formula & symmetry & system & method & theoretical electronic band gap E$_{g}$ with SOC included [eV] & theoretical minimum direct band gap [eV] & theoretical band gap bowing parameter [eV] & optical bowing coefficient including spin–orbit interaction [eV] \\
\hline
Ba$_{5}$Nb$_{3}$TaO$_{15}$ & P$\bar{3}$m1, trigonal & randomly substituted solid solution & HSE06 & 4.16 & 4.21 & 0.33 & 0.24 \\